Simulation summary

Task: estimate the AM05 result for ZrO2 in #137.
Answer: computed direct band gap 4.015 eV
Experiment gives ZrO2 (tetragonal, P42/nmc) a smallest direct gap of 5.87 eV (film, nanostructure, 5 nm layers in Al2O3 nanolaminate, Al2O3 absorption subtracted, optical transmission and reflection).